First-principles data

Calculations on tetragonal Ba2O6TaY(100) (space group I4/m) (8.9-Å-thick slab) with r2SCAN+D3(BJ)-ATM yield a surface energy of 1.39 J/m².